Calculated properties

crystal & space group & theory & hyperbolic window width [eV] & average interband dielectric loss factor ε″ over the 800–2500 nm band \\
\hline
Nb4VMo5 & P4/mmm & r²SCAN & 0.00 & 34 \\
Ca2PtIn3 & P63/mmc & r²SCAN & 0.00 & 30 \\
Ta2NbRh3 & Pmma & r²SCAN & 0.00 & 58 \\
BaPd2Si & P63/mmc & r²SCAN & 1.08 & 6.0 \\
LaZn2Ga2 & I4/mmm & r²SCAN & 0.00 & 28 \\
LaVB4 & P6/mmm & r²SCAN & 0.00 & 37 \\
Ba2Rh2Sn2N & C2/m & r²SCAN & 0.00 & 18 \\
PtCu2Sn4 & R-3m & r²SCAN & 0.00 & 36 \\